AM05 predicts that the (110) surface of FeNi2 in I4/mmm (7.1 Å film) (remark: doubtful: it includes the strain energy of another functional's geometry) has a surface energy per unit area of 2.91 J/m^2.
GGA-PBEsol predicts that Sn3Ge4SiC2 in No. 8 (remark: doubtful: it includes the strain energy of another functional's geometry) has a formation energy referenced to the Cm phases of Sn3Ge4Si3 and Sn3Ge4C3 of 23.87 meV/atom.